{"formula": "WZ gallium monoarsenide", "case": "+2.4% uniaxial strain along [11-20]", "xc": "PET-OMAD-S (machine-learned potential)", "strain energy per atom [meV atom⁻¹]": 3.706, "stress along the uniaxial loading direction (positive for tension) [GPa]": 2.185}
{"formula": "LiHS", "sg": "Pmc21", "case": "-3% uniaxial strain along [010], other dimensions held", "xc": "DFT (PBEsol)", "strain energy per atom [meV atom⁻¹]": 2.610, "stress along the uniaxial loading direction (positive for tension) [GPa]": -1.657}
{"formula": "trigonal TaSiC₂", "sg": "P3m1", "case": "-1.5% uniaxial strain along [11-20]", "xc": "PET-OMat-S (machine-learned potential)", "strain energy per atom [meV atom⁻¹]": 2.519, "stress along the uniaxial loading direction (positive for tension) [GPa]": -4.571}
{"formula": "tetragonal La₆CdInC₂", "sg": "P4/mmm", "case": "+2.4% biaxial strain in the (110) plane, other dimensions held", "xc": "MACE-MPA-0 (machine-learned potential)", "strain energy per atom [meV atom⁻¹]": 10.69, "average in-plane stress (tensile positive) [GPa]": 2.447}
{"formula": "trigonal Hf₃CN₂", "sg": "P3̄m1", "case": "-2% uniaxial strain along [0001]", "xc": "PET-OMat-S (machine-learned potential)", "strain energy per atom [meV atom⁻¹]": 5.335, "stress along the uniaxial loading direction (positive for tension) [GPa]": -7.112}
{"formula": "stannous selenide", "case": "free-standing 2D crystal, +0.75% biaxial strain in its plane", "xc": "MACE-MPA-0 (machine-learned potential)", "strain energy per atom [meV atom⁻¹]": 0.824, "average in-plane stress σ2D (+ tensile, − compressive) [N/m]": 0.364}
{"formula": "orthorhombic Co₂PtAl", "sg": "Pmmm", "case": "+1.6% biaxial strain in the (100) plane", "xc": "MACE-MPA-0 (machine-learned potential)", "strain energy per atom [meV atom⁻¹]": 8.220, "average in-plane stress (tensile positive) [GPa]": 6.301}
{"formula": "orthorhombic CdZnSSe", "sg": "Pmm2", "case": "-1% biaxial strain in the (010) plane", "xc": "DFT (PBEsol)", "strain energy per atom [meV atom⁻¹]": 1.648, "average in-plane stress (tensile positive) [GPa]": -1.040}
{"formula": "In2GeSiO7", "sg": "Cm", "case": "-2.4% biaxial strain in the (010) plane", "xc": "DFT (PBE)", "strain energy per atom [meV atom⁻¹]": 8.274, "average in-plane stress (tensile positive) [GPa]": -3.949}
{"formula": "EuTiO3", "sg": "Pm-3m", "case": "-1% uniaxial strain along [110]", "xc": "CHGNet 0.3.0 (machine-learned potential)", "strain energy per atom [meV atom⁻¹]": 0.709, "stress along the uniaxial loading direction (positive for tension) [GPa]": -1.864}
{"formula": "rhombohedral TiTa₂NbC₄", "sg": "R3m", "case": "-1% biaxial strain in the (0001) plane", "xc": "PET-MAD-S 1.6 (machine-learned potential)", "strain energy per atom [meV atom⁻¹]": 2.820, "average in-plane stress (tensile positive) [GPa]": -4.211}
{"formula": "rhombohedral Si₇C₃", "sg": "R3m", "case": "+0.75% biaxial strain in the (0001) plane", "xc": "DFT (PBE)", "remark": "doubtful", "strain energy per atom [meV atom⁻¹]": 0.945}
{"formula": "In5AlPSb5", "sg": "Cm", "case": "+1% uniaxial strain along [100]", "xc": "DFT (LDA)", "strain energy per atom [meV atom⁻¹]": 0.455, "stress along the uniaxial loading direction (positive for tension) [GPa]": 0.482}
{"formula": "orthorhombic TaNbO₅", "sg": "Pmn2₁", "case": "+1% uniaxial strain along [001]", "xc": "DFT (PBE)", "strain energy per atom [meV atom⁻¹]": 0.866, "stress along the uniaxial loading direction (positive for tension) [GPa]": 2.067}
{"formula": "Sn4S5Se3", "sg": "Cm", "case": "-0.8% uniaxial strain along [100]", "xc": "MACE-MPA-0 (machine-learned potential)", "strain energy per atom [meV atom⁻¹]": 0.284, "stress along the uniaxial loading direction (positive for tension) [GPa]": -0.445}
{"formula": "trigonal PdAu₃Sn", "sg": "P3m1", "case": "-2.25% biaxial strain in the (0001) plane", "xc": "PET-OMAD-S (machine-learned potential)", "strain energy per atom [meV atom⁻¹]": 8.861, "average in-plane stress (tensile positive) [GPa]": -2.940}
{"formula": "tetragonal AlInGa₂As₄", "sg": "P4̄m2", "case": "-2.25% uniaxial strain along [110], other dimensions held", "xc": "MACE-MPA-0 (machine-learned potential)", "strain energy per atom [meV atom⁻¹]": 3.365, "stress along the uniaxial loading direction (positive for tension) [GPa]": -1.974}
{"formula": "monoclinic TiSn₂Si₃O₁₂", "sg": "P2", "case": "+2% biaxial strain in the (100) plane, other dimensions held", "xc": "DFT (PBEsol)", "strain energy per atom [meV atom⁻¹]": 1.927, "average in-plane stress (tensile positive) [GPa]": 1.018}
{"formula": "InB₂N₃", "case": "free-standing 2D crystal, +1.5% uniaxial strain in its plane, at right angles to a shortest lattice vector", "xc": "DFT (PBE)", "strain energy per atom [meV atom⁻¹]": 3.743, "uniaxial stress (tension positive) [N/m]": 2.392}
{"formula": "elemental silicon-XII", "case": "+1% biaxial strain in the (0001) plane", "xc": "spline MEAM (force field)", "remark": "doubtful: this method may have relaxed the cell to another structure than the given one", "strain energy per atom [meV atom⁻¹]": 2.403, "average in-plane stress (tensile positive) [GPa]": 2.006}
{"formula": "hexagonal ordered Sn₀.₂₅Ge₀.₇₅", "sg": "P6̄m2", "case": "+1% biaxial strain in the (0001) plane", "xc": "GFN1-xTB (tight binding)", "strain energy per atom [meV atom⁻¹]": 1.965, "average in-plane stress (tensile positive) [GPa]": 1.184}
{"formula": "Sb4S3SeTe2", "case": "sheet, +2% uniaxial strain along a shortest lattice vector", "xc": "PET-OMat-S (machine-learned potential)", "strain energy per atom [meV atom⁻¹]": 1.952, "uniaxial stress (tension positive) [N/m]": 1.048}
{"formula": "Pb3Se2Te", "sg": "Immm", "case": "-0.8% uniaxial strain along [010]", "xc": "GFN1-xTB (tight binding)", "strain energy per atom [meV atom⁻¹]": 1.703, "stress along the uniaxial loading direction (positive for tension) [GPa]": -2.495}
{"formula": "trigonal SnSi₅C₆", "sg": "P3m1", "case": "-0.8% biaxial strain in the (0001) plane", "xc": "DFT (PBEsol)", "strain energy per atom [meV atom⁻¹]": 2.392, "average in-plane stress (tensile positive) [GPa]": -4.267}
{"formula": "orthorhombic BaCaTi₂O₆", "sg": "Pmm2", "case": "+4.5% uniaxial strain along [010]", "xc": "DFT (r2SCAN)", "strain energy per atom [meV atom⁻¹]": 16.22, "stress along the uniaxial loading direction (positive for tension) [GPa]": 9.326}
{"formula": "cubic lithium hydride", "sg": "Fm3̄m", "case": "+1.6% uniaxial strain along [111], other dimensions held", "xc": "PET-OMAD-S (machine-learned potential)", "strain energy per atom [meV atom⁻¹]": 0.630, "stress along the uniaxial loading direction (positive for tension) [GPa]": 1.724}
{"formula": "tetragonal MgMnGe", "sg": "P4/nmm", "case": "-2.25% uniaxial strain along [001], other dimensions held", "xc": "PET-OMat-S (machine-learned potential)", "strain energy per atom [meV atom⁻¹]": 3.798, "stress along the uniaxial loading direction (positive for tension) [GPa]": -3.473}
{"formula": "Cd2SeTe", "sg": "P3m1", "case": "-1.5% biaxial strain in the (0001) plane", "xc": "PET-OMat-S (machine-learned potential)", "strain energy per atom [meV atom⁻¹]": 3.288, "average in-plane stress (tensile positive) [GPa]": -1.082}
{"formula": "ScBi2FeO6", "sg": "R3", "case": "+2.25% biaxial strain in the (0001) plane, other dimensions held", "xc": "DFT (PBEsol)", "remark": "not the ground state; doubtful", "strain energy per atom [meV atom⁻¹]": 12.70}
{"formula": "2H-copper(I) gallium oxide", "sg": "P6₃/mmc", "case": "-1.5% biaxial strain in the (0001) plane, other dimensions held", "xc": "WC", "strain energy per atom [meV atom⁻¹]": 5.068, "average in-plane stress (tensile positive) [GPa]": -5.250}
{"formula": "tetrataenite (NiFe)", "case": "+1% biaxial strain in the (001) plane", "xc": "PET-OMat-S (machine-learned potential)", "strain energy per atom [meV atom⁻¹]": 1.410, "average in-plane stress (tensile positive) [GPa]": 1.972}
{"formula": "monoclinic InCu₇O₄", "sg": "C2/m", "case": "-1% biaxial strain in the (100) plane", "xc": "MACE-MPA-0 (machine-learned potential)", "strain energy per atom [meV atom⁻¹]": 0.373, "average in-plane stress (tensile positive) [GPa]": -0.377}